{"formula": "monoclinic O2Zr", "case": "Nb-on-Zr substitution next to a F interstitial, charge +1, spin 1/2, about C1 symmetry, nucleus: Zr with 7 O at 2.07 to 2.29 Å and 1 F at 2.25 Å, 2.22 Å from the atom with the most spin", "xc": "PBEsol on HSE06 geometries", "remark": "a lower, rearranged state exists; the isotropic part is numerically unsure by about 3 MHz; the isotropic part lacks core polarization", "⁹¹Zr Fermi contact term A_iso [MHz]": 2.55}